According to DFT (PBEsol), Cl substituting for Se in NaAlSe2 in I-42d (1 in 16) (remark: doubtful: the moment doesn't fit the electron count, so bands are partly filled on this k-mesh) has a net μ_spin per cell of 0.750 μB and a maximum atom-resolved spin moment of 0.101 μB.